Calculated properties

interstitial C near the SiO2/4H-SiC interfaces on both polar faces (model 3) (4.9 Å into a-SiO2 from interface 1 (Si-face 4H-SiC(0001)/SiO2), coordinated by 1 O and 1 Si in charge state +2, by 1 O and 2 Si in charge state -1) was studied in DFT-HSE06 (remark: one site in one model; includes a wider rearrangement of the stack; the defect moves or rebonds away from this site; not converged with the cell's size; its depth differs with its charge; this method missed its lab check), where its transition level above valence band of 4H-SiC (+2/0) equals 0.34 eV, its transition level below conduction band of 4H-SiC (+2/0) equals 2.80 eV, its transition level above valence band of amorphous SiO2 (+2/0) equals 3.00 eV and its transition level below conduction band of amorphous SiO2 (+2/0) equals 4.48 eV.